Calculated properties

formula, space group, case, method, remark, result
intermetallic TaMnNi5Rh, Pmmm, [010] axis strained uniaxially by -1.6%, r2SCAN, -, longest distance from Mn to its first shell of neighbours 2.586 Å; mean transverse strain 0.458 %
intermetallic MnFe14Co, Cmmm, [100] axis strained uniaxially by -0.5%, PBEsol, -, longest distance from Mn to its first shell of neighbours 2.413 Å; mean transverse strain 0.172 %
intermetallic MnFe2Co2, Fmm2, -, PBEsol, -, longest distance from Mn to its first shell of neighbours 2.421 Å
AlMn2B2 MAB phase, -, [001] axis strained uniaxially by -1%, PBEsol, -, longest distance from Mn to its first shell of neighbours 2.152 Å; mean transverse strain 0.169 %
Mn3Al5, Cmmm, -0.75% biaxial strain in the (001) plane, PBEsol, -, longest distance from Mn to its first shell of neighbours 2.754 Å; strain normal to the (001) plane 0.611 %
intermetallic Mn3Pt4Ni4, Immm, -, PBEsol, not the ground state, longest distance from Mn to its first shell of neighbours 2.782 Å
manganese vanadium selenide MnVSe3, P2_1/m, +2.25% isotropic strain within the (001) plane, r²SCAN+rVV10, -, longest distance from Mn to its first shell of neighbours 2.604 Å; strain normal to the (001) plane -1.152 %
MnFe2Al3, Cmmm, at 2 GPa, PBEsol, -, longest distance from Mn to its first shell of neighbours 2.906 Å; change in volume -1.128 %
Mn2Fe3Co2Pt, C2/m, +1.2% uniaxial strain along [001], PBEsol, -, longest distance from Mn to its first shell of neighbours 2.500 Å; mean transverse strain -0.437 %
manganese telluride MnTe2, Cmce, -, rev-vdW-DF2, -, longest distance from Mn to its first shell of neighbours 2.666 Å